Simulation summary

crystal & symmetry & case & method & remark & result \\
\hline
tetragonal TiAlN$_{2}$ & I4$_{1}$/amd & Br$_{i}$, another low site, Br takes a site of N and pushes that atom out, Br next to 3 Al and 3 Ti and 11 N, host N displaced off the lattice sites, 0.10 Å from the nearest ideal N site & r2SCAN & - & d$_{min}$(Br-Al) 2.33 angstrom; d$_{min}$(Br-Ti) 2.34 angstrom; d$_{min}$(Br-N) 2.75 angstrom \\
first transition state in the aqueous oxidation of the Si-H bond of Si(OH)3-H by peracetic acid with HF & - & 3 further explicit waters, etchant at 1 mol/L, its parts already together, multistep oxidation; at this point: Si-O forms and 2 H transfers & B3LYP-D4/C-PCM & - & length of the Si–H bond to the leaving group 1.470 angstrom; imaginary-mode frequency ν$_{i}$ (magnitude) 247 cm⁻¹; silicon–oxygen separation along the forming bond 2.172 angstrom; entering group–reaction centre–leaving group angle 81 ° \\
amorphous oxide with a metal composition of In:Ga:Zn = 1:2:1 & - & O atom (neighbours Ga at 1.86 Å (which has 4 O), Ga at 1.88 Å (4 O), Zn at 1.90 Å (3 O); 2.85 Å from the defect) at an O vacancy (charge +2; the missing O was bonded to 1 In, 1 Ga and 2 Zn; nearest metals Ga at 2.5 Å, In at 2.6 Å, Zn at 2.6 Å, Zn at 3.4 Å and Ga at 3.5 Å), 1 eV broadening, energy scale calibrated to ZnO's measured peak & r²SCAN with a full core hole & not checked against measurements; a learned potential made the glass & absolute height of the 1st of 2 peaks in the oxygen K-edge absorption spectrum 1.20 Mb; oxygen K-edge photoabsorption cross section at peak 2 of 2 0.85 Mb \\
c-Si & - & Cd$_{Si}$, net spin 2 μB at charge 0 and 1 μB at charge -1 & HISS & the spin is unsure & generalized coordinate change ΔQ, charge states 0/-1 1.70 amu^½ Å; largest atomic displacement between the 0 and -1 charge states 0.10 angstrom \\
Hf on the Si site near the interface of HfO$_{2}$ on Si(001) & - & 1.3 Å into the Si from interface 2, the lower (001) face of Si against HfO2, at a site bonded to 4 Si & HISS & one site in one model; a metastable level in HSE06; includes a wider rearrangement of the stack & energy of the -1/-2 charge transition level above the valence-band maximum of silicon 1.33 eV \\
reaction Mo(CH2CHCH2)Cp(CO)2* + O* → Mo(CH2CHCH2)(CO)2* + cyclo[CH(O)CHCHCHCH]* on Mo(111) & - & - & RPBE//rev-vdW-DF2 & the barrier may be far too high, as the path may not begin at the reactant's lowest pose; only an estimate, as no saddle converged & barrier height from the separately adsorbed reactants 1.84 eV \\
beryllium in place of an nickel atom in amorphous Ni$_{50}$Zr$_{50}$ & - & mean over sites & r2SCAN & a learned potential made the glass & Be magmom 0 μ_B; d$_{NN}$ of Be 2.43 angstrom \\
monoclinic HfO$_{2}$ & P2$_{1}$/c & Ti$_{Hf}$-Ba$_{Hf}$ complex, charge -1, spin 1/2, about C1 symmetry, nucleus: Ba with 8 O at 2.37 to 3.14 Å, part of the defect, 4.39 Å from the atom with the most spin & r²SCAN on HSE06 geometries & this charge is never the stable one & Ba-137 NQCC -118 MHz; Voronoi spin population of the atom 0.013 electrons \\
a single Co adatom on Ag(111) under 1.5% of biaxial tension & - & - & transition-state theory on r²SCAN+rVV10 & not checked against measurements; only a scale, as the barrier is under 3 kT & surface-diffusion hop rate per path, lowest-barrier direction, 25 °C 2.5e+11 s⁻¹; surface-diffusion hop rate per path, lowest-barrier direction, 100 °C 3.9e+11 s⁻¹; surface-diffusion hop rate per path, lowest-barrier direction, 250 °C 6.3e+11 s⁻¹; surface-diffusion hop rate per path, lowest-barrier direction, 400 °C 8.3e+11 s⁻¹ \\
IrCp(CO)2 adsorbed on Ir(111) precovered with 7.4 O per nm² & - & 1.61 nm² cell & RPBE//rev-vdW-DF2 & the same calculation in rev-vdW-DF2 missed its lab check on clean surfaces & surface binding energy of the adsorbate, E$_{b}$ (negative if bound) -0.26 eV \\
hexagonal GeO$_{2}$ & - & Cd$_{Ge}$ & HSE06 & - & nearest-neighbour distance d$_{NN}$ of Cd (neighbour: O), charge -2 2.11 angstrom; Δr(Cd) from the lattice site, q = -2 0.23 angstrom \\
bare AlN(10-10) & - & surface N atom (bonded to 3 Al, and to Ta of the adsorbate; 0.1 Å above the adsorbate-free surface's top heavy atom) beside reacted TaCl5 (split into Cl4Ta (on Al and N) and Cl (on Al)), coverage 1.08 per nm² & r²SCAN ΔSCF on r²SCAN+rVV10 geometries & its lab check passed, but had no case like this; other products may be lower & N 1s BE (vs. E$_{vac}$ of the adsorbate-free surface, one-point calibration to experiment) 401.59 eV; N 1s binding energy shift relative to the substrate peak 0.49 eV; ΔBE_initial(N 1s) vs. substrate peak 0.78 eV; final-state component of the N 1s CLS (referenced to the substrate line) -0.29 eV \\
amorphous In-Ga-Zn oxide (In:Ga:Zn = 5:1:3) & - & O atom (bonded to 2 In and 2 Zn; 3.81 Å from the defect) at an O vacancy holding one H (charge +1; as H on metal; the missing O was bonded to 2 In and 2 Zn; nearest metals In at 1.9 Å, Zn at 2.0 Å, Zn at 2.4 Å, In at 2.6 Å and Ga at 3.5 Å) & r2SCAN & such values missed their lab check; a learned potential made the glass & ¹⁷O quadrupole coupling C_Q (eQV_zz/h) -1.46 MHz; EFG asymmetry parameter η 0.56 \\
H$_{2}$* splitting into 2 H* on Ru(10$\bar{1}$5) precovered with 1.8 dmpd per nm² & - & 1.69 nm² cell, dmpd: 2,4-dimethylpentadienyl & rev-vdW-DF2 & - & d(H–H) at the saddle point for the bond being cleaved 1.01 angstrom; rigid-slab imaginary frequency at the first-order saddle point, given as a positive number 243 cm⁻¹; net Bader charge of the adsorbate at the transition state -0.15 e; ΔE$_{ZPE}$‡ for the forward reaction -0.04 eV \\
hydrogenated amorphous silicon (a-Si:H) containing 10% hydrogen (H$_{12}$Si$_{108}$ supercell) & - & reaction Si-H + CH3OH → Si-OCH3 + H2 of one molecule with one Si-H bond, at one 1.5 Å bond picked for a low transition state, with the attacked Si bonded to H at 1.50, Si at 2.32, Si at 2.36 and Si at 2.37 Å, and the leaving H to 1 Si & transition-state theory on r²SCAN+rVV10 & not checked against measurements; a learned potential made the glass; other bonds change too; includes the molecule's move from another atom, where it may react more easily; no tunnelling or back reaction & log10 of the pre-exponential factor in s⁻¹ at 25 °C, including the zero-point contribution 15.3; base-10 logarithm of the unimolecular rate constant in s⁻¹ for reaction of the pre-reactive complex at 400 °C 2.4; log10 of the pre-exponential factor in s⁻¹ at 400 °C, including the zero-point contribution 14.0; base-10 logarithm of the unimolecular rate constant in s⁻¹ for reaction of the pre-reactive complex at 900 °C 7.0; log10 of the pre-exponential factor in s⁻¹ at 900 °C, including the zero-point contribution 13.7 \\
interstitial H in a stack of monoclinic HfO$_{2}$(010) sandwiched between Mo(110) electrodes & - & 3.5 Å from the electrode's outer plane at interface 1, in the monoclinic HfO2, 9.4×10¹³ per cm² & r2SCAN & one site in one model; the defect moves or rebonds away from this site; only its sign was checked against measurements & shift of the metal/oxide barrier for electrons (positive toward higher effective work function) -0.08 eV \\
a single Sb adatom on bare β-Si3N4(0001) & - & - & r²SCAN+rVV10 & not checked against measurements; the surface is metastable, as it has a lower form & atomic adsorption energy with respect to the isolated atom (negative means binding) -3.072 eV \\
gaseous Ir(acac)(chd) & - & name: (acetylacetonato)(1,3-cyclohexadiene)iridium & G0W0@ωB97X-D3(BJ)//ωB97X-D3(BJ) & not checked against measurements & binding energy of occupied level 31, counted from the highest, with levels of like energy grouped 31.3 eV \\
gaseous Ni(MeCp)(OH) & - & name: hydroxo(methylcyclopentadienyl)nickel & G0W0@ωB97X-D3(BJ)//ωB97X-D3(BJ) & not checked against measurements & binding energy of occupied level 1, counted from the highest, with levels of like energy grouped 8.2 eV; binding energy of occupied level 2, counted from the highest, with levels of like energy grouped 9.1 eV; binding energy of occupied level 3, counted from the highest, with levels of like energy grouped 9.4 eV; binding energy of occupied level 4, counted from the highest, with levels of like energy grouped 9.7 eV; binding energy of occupied level 5, counted from the highest, with levels of like energy grouped 9.9 eV; binding energy of occupied level 6, counted from the highest, with levels of like energy grouped 10.0 eV \\
splitting of CH$_{3}$CNCH$_{3}$* into CH$_{3}$N* and CH$_{3}$C* on the NiAl(100) surface with aluminum as the outermost layer & - & - & harmonic transition-state theory on r²SCAN+rVV10//rev-vdW-DF2 & the same calculation in rev-vdW-DF2 missed its lab check on barriers & log10 of the forward rate constant in s⁻¹ at 200 °C 4.2; log10 of the forward rate constant in s⁻¹ at 300 °C 5.9; log10 of the forward rate constant in s⁻¹ at 400 °C 7.2; log10 of the reverse rate coefficient in s⁻¹ per surface site at 300 °C, for unit coverages of the reacting species 5.0 \\
free film of layered hexagonal (P63/mmc) ZnO & - & bare, from bulk and surface energies alone & r²SCAN on r²SCAN+rVV10 geometries & the same calculation in r2SCAN+rVV10 missed its lab check; rough under about 2 nm & thickness below which it is more stable than the wurtzite (P63mc) phase (at that phase's density) 1.4 nm \\
the reaction SiH3SiH2SiH2* → SiH2SiH2* + SiH3* on Co/Si-terminated CoSi2(110) & - & - & optB88-vdW//rev-vdW-DF2 & not checked against measurements; a bond is so stretched that an adsorbate may be little more than its pieces & reaction energy at infinite separation of the adsorbed species -0.94 eV \\
a-Ga-Sn-Zn-O (Ga:Sn:Zn = 1:2:4) containing an H_i defect & - & charge 0, with H bonded to Zn at 1.90 Å, Zn at 1.92 Å, Zn at 2.22 Å, and 2.29 Å from the nearest O & r2SCAN & a learned potential made the glass & Bader charge of the hydrogen atom -0.19 e \\
tetragonal IrO$_{2}$ & P4$_{2}$/mnm & Si$_{O}$ & RPBE on r²SCAN geometries & not checked against measurements & solution energy of Si relative to bulk Si and O$_{2}$ 2.87 eV \\
elementary step SiH$_{2}$Cl$_{2}$* → SiHCl$_{2}$* + H* on NiSi(111) (Ni/Si termination, CO precoverage 8.6 nm⁻²) & - & 1.16 nm² cell & RPBE//rev-vdW-DF2 & the surface itself rearranges; the barrier may be too high, as the path starts above the reactants' lowest state; the reactant is unbound in this method, so this means little & E$_{TS}$ − E$_{IS}$, with the adsorbed reactant as initial state 1.94 eV \\
h-BN & - & N$_{B}$-Mg$_{B}$ complex, at the measured lattice, charge +2, spin 1/2, about C1 symmetry, nucleus: N with 3 B at 1.43 to 1.45 Å, 2.4 Å from the atom with the most spin & PBEsol on HSE06 geometries & - & isotropic hyperfine parameter A$_{iso}$ of ¹⁴N 5.65 MHz; nitrogen-14 anisotropic hyperfine parameter (A∥ − a)/2 2.63 MHz; ¹⁴N nuclear quadrupole coupling constant 0.35 MHz; Voronoi spin population of the atom 0.045 electrons \\
hydroxylated α-cristobalite SiO$_{2}$(101) (single silanols, 4.9 OH/nm²) & - & band of the O-H stretch of weakly hydrogen-bonded OH bonded to Si (one mode per cell) at the reacting site after the step O-SiMe3* + SiH2Cl2 → O-SiH2Cl* + SiMe3Cl (earlier: SiMe3(NMe2) binds at O-H and loses NMe2 as HNMe2), 1.6 nm² cell & PBEsol & not checked against measurements; the product may have lower forms; rough, from few k-points & infrared intensity per cell, sum of the two in-plane polarizations 380 km/mol \\
O dangling bond with a single Si back neighbor near the interface of an amorphous SiO$_{2}$ film on monolayer MoS$_{2}$ & - & 1.1 Å into the amorphous SiO2 from interface 1 & HISS & one site in one model; a metastable level in HSE06; includes a wider rearrangement of the stack; the defect moves or rebonds away from this site; the same calculation in HSE06 missed its lab check & CTL (+1/0) referenced to the VBM of single-layer MoS$_{2}$ 0.50 eV \\
the aqueous cleavage of the Si-N bond of Si(NH2)F2-N(SiH3)2 (a cluster model of silicon nitride) by HO2⁻ (keeping its O-O bond) & - & 3 further explicit waters, etchant at 1 mol/L, associative path & LC-ωPBE-D3(BJ)/SMD//B3LYP-D4 & this method missed its lab check & Gibbs energy change ΔG for forming the prereaction complex from the separated reactants at 25 °C 27.2 kJ mol⁻¹; relative free energy ΔG of the adduct IM1 at 25 °C (separated reactants taken as zero) -27.4 kJ mol⁻¹; ΔG‡ of TS2 (2 H transfers) measured from the separated reactants at 25 °C -1.3 kJ mol⁻¹; ΔG(IM2) relative to isolated reactants (adduct, T = 25 °C) -10.2 kJ mol⁻¹; G$_{rel}$ of the 3rd intermediate (adduct, T = 25 °C, zero at isolated reactants) -0.5 kJ mol⁻¹; relative Gibbs energy of intermediate 4 (adduct, 25 °C, separated reactants taken as zero) -58.1 kJ mol⁻¹ \\
amorphous In-Zn mixed oxide with a molar In-to-Zn ratio of 1:2 & - & O atom (bonded to 4 Zn at 1.92 to 2.20 Å), defect-free, quenched sample 3 & r2SCAN & such values missed their lab check; a learned potential made the glass & ¹⁷O quadrupole coupling C_Q (eQV_zz/h) 2.17 MHz; EFG asymmetry parameter η 0.21 \\
TiN & Fm$\bar{3}$m & periodically ordered alloy containing 1 Cu_Ti per 8 Ti lattice sites, neutral Ti7CuN8 cell of symmetry R3m, in tension along [100], other stresses relaxed & r2SCAN & the cell distorts with no load, and only one orientation of that was followed & transverse strain along [011] at 1% tensile strain -0.3 %; transverse strain along [011] at 2.5% tensile strain -0.6 %; transverse strain along [011] at 5% tensile strain -1.1 %; transverse strain along [011] at 6.2% tensile strain -1.4 %; transverse strain along [011] at 7.5% tensile strain -1.6 %; transverse strain along [011] at 8.8% tensile strain -1.8 % \\
perovskite SrZrO3 with 1 Zr vacancy and 2 O vacancies in 8 formula units & - & lowest arrangement found, stress-free, space group P1, pseudocubic axes a ≤ b ≤ c & PBEsol on r²SCAN+rVV10 geometries & not checked against measurements; the perovskite cell is partly reconstructed & average Born effective charge of O along the a axis -2.58 e; mean Born effective charge Z*$_{bb}$ of O -2.55 e; Born effective charge along c averaged over all O ions -2.50 e \\